Compound & Space group & System & experiment & Functional & E$_{vac}$ − E$_{CBM}$ [eV] \\
\hline
SnO & Pbcm & atomically thin sheet, layer count 1 & SnO (P4/nmm): electron affinity = 3.8 eV (printed film about 4 nm thick, UPS) & rev-vdW-DF2 & 3.0 \\